DFT results

Within r²SCAN+U, LaAc3Fe4O12 [Im-3] is found to have a mass density of 8.20 g cm⁻³ and an energy above the lowest-energy combination of other phases of 24 meV/atom.